First-principles data

At the DFT (r2SCAN) level, an O atom (bonded to 3 In and 1 Zn at 1.99 to 2.28 Å) in amorphous multicomponent oxide with In, Ga and Zn cations in a mole ratio of 5:1:6 (defect-free, melt-quenched sample 1) (remark: such values missed their lab check; a learned potential made the glass) shows a quadrupole coupling C_Q of ¹⁷O of 2.54 MHz and a field-gradient asymmetry η of 0.31.